At the r²SCAN+D3(BJ) level, CsRbBr2F2 (#107) (at 4 GPa) (remark: without LO-TO splitting) shows a highest-frequency Γ mode without LO–TO splitting of 313 1/cm.